Calculations on Pt2AsTe (P-6m2, hexagonal) with MACE-MPA-0 (machine-learned potential) yield an average volume per atom of 20.4 A^3/atom.

Calculations on trifluoroarsine (AsF3) (Pna2_1, orthorhombic) (under an applied pressure of 3 GPa) with PBEsol+D3 yield an average volume per atom of 12.5 A^3/atom.